First-principles data

Within r2SCAN meta-GGA, ScPtGaGe in Cmc2₁ is found to have a main component V_zz of the EFG tensor at Pt of 10.9 ×10²¹ V/m² and an asymmetry parameter η of the Pt EFG tensor of 0.08. Within r²SCAN+SOC, K₃Mg₂VF₉ in P-3m1 is found to have a magnetocrystalline anisotropy K of -0.0089 MJ/m³ and a MCA energy of -0.011 meV per magnetic atom. Within r²SCAN with HSE06 band edges, aluminum substituting for magnesium in ringwoodite (Mg₂SiO₄) (remark: further charges may be stable) is found to have an ε(+1/0) − E_v of 6.48 eV. Nb₅Pd₄Pt in P4/mmm was studied in r2SCAN meta-GGA, where its main component V_zz of the EFG tensor at Pt equals -9.42 ×10²¹ V/m² and its asymmetry parameter η of the Pt EFG tensor equals 0.00.